Calculated properties

DFT (PBEsol) run on AlBNAs [Pmm2, No. 25], at a pressure of 8 GPa finished: longest distance from N to its first shell of neighbours = 1.554 Å, change in volume = -5.208 %
DFT (PBEsol) run on InGaNAs [Pmm2], -2% biaxial strain in the (100) plane finished: longest distance from N to its first shell of neighbours = 2.200 Å, strain normal to the (100) plane = 2.510 %
DFT (PBE) run on ordered Sc₀.₂₅In₀.₂₅Al₀.₅N [Pm, No. 6], +2.4% [010] uniaxial strain finished: longest distance from N to its first shell of neighbours = 2.201 Å, mean transverse strain = -0.705 %
DFT (PBE) run on ZrTiNbN₃ [Imm2, No. 44], +0.8% biaxial strain parallel to (001) finished: longest distance from N to its first shell of neighbours = 2.278 Å, strain normal to the (001) plane = -0.651 %